| Compound | Space group | Theory | Density of states within about 0.2 eV of the Fermi level [states/eV per atom] |
|---|---|---|---|
| Pb$_2$SnZnTe$_4$ | C2/m | PBEsol | 0.115 |